Calculations on a Ga atom (bonded to 4 O; 3.96 Å from the defect) at interstitial H (charge -1; as H on metal; nearest metals In at 1.7 Å, Ga at 2.7 Å, Zn at 3.0 Å, Zn at 3.3 Å and Ga at 3.5 Å) in amorphous InGaZnO₄ with a low mass density of 5.24 g cm⁻³ with HSE06 on r2SCAN geometries (remark: such values missed their lab check; a learned potential made the glass; usually not the lowest form at this charge) yield a ⁷¹Ga quadrupolar coupling constant C_Q of 17.7 MHz.